Relaxed structures from a DFT study of atomic F adsorbed on Al-terminated Al3Ta(110) precovered with 2.9 I per nm²

They can include metastable forms and reference structures, such as a clean host or a free molecule. Learned potentials proposed many of the starting structures, and made any amorphous part.

A slab (Al66FI4Ta18), relaxed in rev-vdW-DF2 with the first 48 atoms held:
89
Lattice="10.8783 0 0 -2.7196 12.8247 0 0 0 25" pbc="T T F"
Al 1.36 2.138 6
Al 4.079 2.138 6
Al 6.799 2.138 6
Al 9.518 2.138 6
Al -1.36 6.412 6
Al 1.36 6.412 6
Al 4.079 6.412 6
Al 6.799 6.412 6
Al -1.36 10.687 6
Al 1.36 10.687 6
Al 4.079 10.687 6
Al 6.799 10.687 6
Al 0 0 7.36
Ta 2.72 0 7.36
Al 5.439 0 7.36
Ta 8.159 0 7.36
Ta 0 4.275 7.36
Al 2.72 4.275 7.36
Ta 5.439 4.275 7.36
Al 8.159 4.275 7.36
Al 0 8.55 7.36
Ta 2.72 8.55 7.36
Al 5.439 8.55 7.36
Ta 8.159 8.55 7.36
Al 1.36 2.138 8.72
Al 4.079 2.138 8.72
Al 6.799 2.138 8.72
Al 9.518 2.138 8.72
Al -1.36 6.412 8.72
Al 1.36 6.412 8.72
Al 4.079 6.412 8.72
Al 6.799 6.412 8.72
Al -1.36 10.687 8.72
Al 1.36 10.687 8.72
Al 4.079 10.687 8.72
Al 6.799 10.687 8.72
Ta 0 0 10.079
Al 2.72 0 10.079
Ta 5.439 0 10.079
Al 8.159 0 10.079
Al 0 4.275 10.079
Ta 2.72 4.275 10.079
Al 5.439 4.275 10.079
Ta 8.159 4.275 10.079
Ta 0 8.55 10.079
Al 2.72 8.55 10.079
Ta 5.439 8.55 10.079
Al 8.159 8.55 10.079
Al 1.359 2.133 11.422
Al 4.078 2.13 11.421
Al 6.802 2.133 11.423
Al 9.514 2.136 11.423
Al 1.369 6.415 11.419
Al 4.079 6.419 11.423
Al 6.799 6.419 11.422
Al 9.51 6.416 11.417
Al -1.352 10.678 11.43
Al 1.352 10.679 11.431
Al 4.076 10.686 11.422
Al 6.803 10.686 11.423
Ta 2.718 0.003 12.724
Ta -0.002 4.287 12.732
Ta 5.439 4.274 12.726
Ta 8.159 0.007 12.777
Ta 8.155 8.549 12.768
Ta 2.72 8.555 12.768
Al -0.001 8.505 12.892
Al 0.007 0.019 12.992
Al 5.431 0.017 12.987
Al 5.437 8.536 12.978
Al 2.72 4.278 13.074
Al 8.156 4.272 13.068
Al 1.375 2.13 14.128
Al 4.06 2.13 14.127
Al 6.802 2.132 14.137
Al 9.517 2.133 14.137
Al 1.379 6.422 14.141
Al 4.072 6.422 14.133
Al 6.799 6.419 14.132
Al 9.499 6.421 14.141
Al -1.377 10.679 14.122
Al 1.37 10.679 14.127
Al 4.088 10.679 14.066
Al 6.788 10.678 14.067
F -0.005 10.423 15.397
I -0.005 6.659 16.54
I -0.002 1.908 16.555
I 5.445 1.895 16.553
I 5.438 6.657 16.553

A slab (Al66FI4Ta18), relaxed in rev-vdW-DF2 with the first 48 atoms held:
89
Lattice="10.8783 0 0 -2.7196 12.8247 0 0 0 25" pbc="T T F"
Al 1.36 2.138 6
Al 4.079 2.138 6
Al 6.799 2.138 6
Al 9.518 2.138 6
Al -1.36 6.412 6
Al 1.36 6.412 6
Al 4.079 6.412 6
Al 6.799 6.412 6
Al -1.36 10.687 6
Al 1.36 10.687 6
Al 4.079 10.687 6
Al 6.799 10.687 6
Al 0 0 7.36
Ta 2.72 0 7.36
Al 5.439 0 7.36
Ta 8.159 0 7.36
Ta 0 4.275 7.36
Al 2.72 4.275 7.36
Ta 5.439 4.275 7.36
Al 8.159 4.275 7.36
Al 0 8.55 7.36
Ta 2.72 8.55 7.36
Al 5.439 8.55 7.36
Ta 8.159 8.55 7.36
Al 1.36 2.138 8.72
Al 4.079 2.138 8.72
Al 6.799 2.138 8.72
Al 9.518 2.138 8.72
Al -1.36 6.412 8.72
Al 1.36 6.412 8.72
Al 4.079 6.412 8.72
Al 6.799 6.412 8.72
Al -1.36 10.687 8.72
Al 1.36 10.687 8.72
Al 4.079 10.687 8.72
Al 6.799 10.687 8.72
Ta 0 0 10.079
Al 2.72 0 10.079
Ta 5.439 0 10.079
Al 8.159 0 10.079
Al 0 4.275 10.079
Ta 2.72 4.275 10.079
Al 5.439 4.275 10.079
Ta 8.159 4.275 10.079
Ta 0 8.55 10.079
Al 2.72 8.55 10.079
Ta 5.439 8.55 10.079
Al 8.159 8.55 10.079
Al 1.36 2.127 11.419
Al 4.076 2.133 11.417
Al 6.801 2.135 11.417
Al 9.521 2.129 11.42
Al -1.36 6.41 11.422
Al 1.356 6.412 11.413
Al 4.083 6.41 11.415
Al 6.798 6.408 11.424
Al -1.353 10.689 11.424
Al 1.366 10.699 11.431
Al 4.074 10.7 11.433
Al 6.791 10.691 11.425
Ta 0.004 4.268 12.74
Ta 5.436 4.262 12.746
Ta 8.158 8.541 12.747
Ta 2.719 8.554 12.749
Ta 8.156 0.013 12.761
Ta 0.002 12.823 12.755
Al 5.438 0.055 12.89
Al 0 0.003 12.953
Al 2.719 4.253 13.026
Al 8.16 4.287 12.987
Al -0.003 8.555 13.055
Al 5.441 8.558 13.062
Al 1.37 6.396 14.04
Al 4.072 6.396 14.043
Al 1.375 2.122 14.132
Al 4.059 2.118 14.139
Al 6.814 2.136 14.143
Al 9.51 2.141 14.134
Al -1.333 6.4 14.134
Al 6.77 6.402 14.136
Al -1.336 10.71 14.132
Al 1.361 10.726 14.127
Al 4.08 10.73 14.13
Al 6.769 10.715 14.135
F 2.719 10.981 15.418
I 5.434 1.927 16.547
I 0.006 2.1 16.548
I 8.162 6.071 16.536
I 8.159 10.727 16.533

A slab (Al66FI4Ta18), relaxed in rev-vdW-DF2 with the first 48 atoms held:
89
Lattice="10.8783 0 0 -2.7196 12.8247 0 0 0 25" pbc="T T F"
Al 1.36 2.138 6
Al 4.079 2.138 6
Al 6.799 2.138 6
Al 9.518 2.138 6
Al -1.36 6.412 6
Al 1.36 6.412 6
Al 4.079 6.412 6
Al 6.799 6.412 6
Al -1.36 10.687 6
Al 1.36 10.687 6
Al 4.079 10.687 6
Al 6.799 10.687 6
Al 0 0 7.36
Ta 2.72 0 7.36
Al 5.439 0 7.36
Ta 8.159 0 7.36
Ta 0 4.275 7.36
Al 2.72 4.275 7.36
Ta 5.439 4.275 7.36
Al 8.159 4.275 7.36
Al 0 8.55 7.36
Ta 2.72 8.55 7.36
Al 5.439 8.55 7.36
Ta 8.159 8.55 7.36
Al 1.36 2.138 8.72
Al 4.079 2.138 8.72
Al 6.799 2.138 8.72
Al 9.518 2.138 8.72
Al -1.36 6.412 8.72
Al 1.36 6.412 8.72
Al 4.079 6.412 8.72
Al 6.799 6.412 8.72
Al -1.36 10.687 8.72
Al 1.36 10.687 8.72
Al 4.079 10.687 8.72
Al 6.799 10.687 8.72
Ta 0 0 10.079
Al 2.72 0 10.079
Ta 5.439 0 10.079
Al 8.159 0 10.079
Al 0 4.275 10.079
Ta 2.72 4.275 10.079
Al 5.439 4.275 10.079
Ta 8.159 4.275 10.079
Ta 0 8.55 10.079
Al 2.72 8.55 10.079
Ta 5.439 8.55 10.079
Al 8.159 8.55 10.079
Al 1.361 2.133 11.415
Al 4.078 2.136 11.419
Al 6.799 2.136 11.418
Al 9.518 2.133 11.415
Al -1.357 6.411 11.423
Al 1.355 6.411 11.42
Al 4.082 6.406 11.423
Al 6.795 6.405 11.426
Al -1.354 10.689 11.427
Al 1.362 10.697 11.432
Al 4.079 10.696 11.432
Al 6.793 10.69 11.428
Ta 5.439 4.262 12.728
Ta 2.718 8.543 12.724
Ta 8.159 8.546 12.735
Ta 2.718 0.002 12.766
Ta 8.16 0.007 12.766
Ta 0 4.278 12.77
Al 5.439 0.057 12.9
Al 2.724 4.291 12.983
Al 8.155 4.293 12.978
Al 8.158 12.8 12.975
Al 0.003 8.548 13.078
Al 5.434 8.546 13.086
Al 1.348 2.131 14.051
Al 4.049 2.148 14.139
Al 9.533 2.133 14.051
Al 6.828 2.151 14.142
Al -1.356 6.408 14.138
Al 1.359 6.403 14.134
Al 4.098 6.389 14.131
Al 6.777 6.394 14.132
Al -1.35 10.699 14.143
Al 1.356 10.717 14.125
Al 4.084 10.716 14.122
Al 6.782 10.7 14.144
F 2.717 10.951 15.406
I 5.437 1.954 16.535
I 8.171 6.128 16.55
I 2.712 6.161 16.553
I 8.16 10.923 16.557

A slab (Al66FI4Ta18), relaxed in rev-vdW-DF2 with the first 48 atoms held:
89
Lattice="10.8783 0 0 -2.7196 12.8247 0 0 0 25" pbc="T T F"
Al 1.36 2.138 6
Al 4.079 2.138 6
Al 6.799 2.138 6
Al 9.518 2.138 6
Al -1.36 6.412 6
Al 1.36 6.412 6
Al 4.079 6.412 6
Al 6.799 6.412 6
Al -1.36 10.687 6
Al 1.36 10.687 6
Al 4.079 10.687 6
Al 6.799 10.687 6
Al 0 0 7.36
Ta 2.72 0 7.36
Al 5.439 0 7.36
Ta 8.159 0 7.36
Ta 0 4.275 7.36
Al 2.72 4.275 7.36
Ta 5.439 4.275 7.36
Al 8.159 4.275 7.36
Al 0 8.55 7.36
Ta 2.72 8.55 7.36
Al 5.439 8.55 7.36
Ta 8.159 8.55 7.36
Al 1.36 2.138 8.72
Al 4.079 2.138 8.72
Al 6.799 2.138 8.72
Al 9.518 2.138 8.72
Al -1.36 6.412 8.72
Al 1.36 6.412 8.72
Al 4.079 6.412 8.72
Al 6.799 6.412 8.72
Al -1.36 10.687 8.72
Al 1.36 10.687 8.72
Al 4.079 10.687 8.72
Al 6.799 10.687 8.72
Ta 0 0 10.079
Al 2.72 0 10.079
Ta 5.439 0 10.079
Al 8.159 0 10.079
Al 0 4.275 10.079
Ta 2.72 4.275 10.079
Al 5.439 4.275 10.079
Ta 8.159 4.275 10.079
Ta 0 8.55 10.079
Al 2.72 8.55 10.079
Ta 5.439 8.55 10.079
Al 8.159 8.55 10.079
Al 1.357 2.133 11.425
Al 4.082 2.132 11.426
Al 6.796 2.131 11.423
Al 9.521 2.13 11.422
Al -1.358 6.413 11.419
Al 1.363 6.408 11.428
Al 4.071 6.405 11.422
Al 6.8 6.408 11.416
Al -1.36 10.685 11.429
Al 1.36 10.681 11.434
Al 4.086 10.674 11.434
Al 6.793 10.681 11.428
Ta 2.718 0.014 12.738
Ta 8.16 0.008 12.723
Ta -0.007 4.278 12.749
Ta 2.72 8.548 12.743
Ta 5.443 4.285 12.751
Ta 8.155 8.572 12.778
Al 5.433 8.526 12.919
Al -0.003 0.019 12.992
Al 5.442 0.016 13.003
Al 2.716 4.289 12.996
Al 8.159 4.266 13.038
Al 0.004 8.591 13
Al 1.374 2.132 14.142
Al 4.07 2.132 14.143
Al 6.811 2.126 14.136
Al 9.5 2.126 14.134
Al 1.328 6.429 14.144
Al 4.095 6.421 14.146
Al 6.81 6.409 14.054
Al 9.515 6.415 14.051
Al 4.065 10.674 14.128
Al 6.792 10.691 14.126
Al -1.361 10.707 14.156
Al 1.379 10.692 14.157
F 5.434 10.434 15.417
I 2.714 6.116 16.547
I -0.009 1.89 16.555
I 5.451 1.895 16.561
I -0.01 10.522 16.578

A slab (Al66FI4Ta18), relaxed in rev-vdW-DF2 with the first 48 atoms held:
89
Lattice="10.8783 0 0 -2.7196 12.8247 0 0 0 25" pbc="T T F"
Al 1.36 2.138 6
Al 4.079 2.138 6
Al 6.799 2.138 6
Al 9.518 2.138 6
Al -1.36 6.412 6
Al 1.36 6.412 6
Al 4.079 6.412 6
Al 6.799 6.412 6
Al -1.36 10.687 6
Al 1.36 10.687 6
Al 4.079 10.687 6
Al 6.799 10.687 6
Al 0 0 7.36
Ta 2.72 0 7.36
Al 5.439 0 7.36
Ta 8.159 0 7.36
Ta 0 4.275 7.36
Al 2.72 4.275 7.36
Ta 5.439 4.275 7.36
Al 8.159 4.275 7.36
Al 0 8.55 7.36
Ta 2.72 8.55 7.36
Al 5.439 8.55 7.36
Ta 8.159 8.55 7.36
Al 1.36 2.138 8.72
Al 4.079 2.138 8.72
Al 6.799 2.138 8.72
Al 9.518 2.138 8.72
Al -1.36 6.412 8.72
Al 1.36 6.412 8.72
Al 4.079 6.412 8.72
Al 6.799 6.412 8.72
Al -1.36 10.687 8.72
Al 1.36 10.687 8.72
Al 4.079 10.687 8.72
Al 6.799 10.687 8.72
Ta 0 0 10.079
Al 2.72 0 10.079
Ta 5.439 0 10.079
Al 8.159 0 10.079
Al 0 4.275 10.079
Ta 2.72 4.275 10.079
Al 5.439 4.275 10.079
Ta 8.159 4.275 10.079
Ta 0 8.55 10.079
Al 2.72 8.55 10.079
Ta 5.439 8.55 10.079
Al 8.159 8.55 10.079
Al 1.365 2.137 11.413
Al 4.088 2.13 11.422
Al 6.796 2.129 11.425
Al 9.518 2.135 11.417
Al -1.359 6.408 11.42
Al 1.357 6.407 11.426
Al 4.075 6.408 11.429
Al 6.789 6.407 11.422
Al -1.358 10.689 11.419
Al 1.359 10.69 11.399
Al 6.797 10.692 11.407
Al 4.086 10.691 11.474
Ta 5.435 4.273 12.728
Ta 8.152 8.55 12.736
Ta 2.701 8.562 12.743
Ta 2.725 0.007 12.766
Ta 8.175 0.001 12.757
Ta 0.002 4.278 12.767
Al 2.725 4.298 12.983
Al 8.153 4.286 12.975
Al -0.021 8.534 13.046
Al -2.708 12.813 12.96
Al 2.735 12.822 12.98
Al 5.428 8.589 13.065
Al 1.348 10.667 14.02
Al 1.348 2.135 14.053
Al 6.832 2.139 14.146
Al 9.529 2.125 14.054
Al 4.061 2.156 14.137
Al -1.355 6.399 14.137
Al 1.353 6.412 14.144
Al 4.09 6.417 14.145
Al 6.769 6.399 14.125
Al -1.34 10.7 14.133
Al 6.795 10.729 14.101
Al 4.063 10.708 14.31
F 4.07 10.71 16.006
I 5.425 1.948 16.53
I 8.171 6.159 16.535
I 8.159 10.884 16.512
I 2.705 6.125 16.55
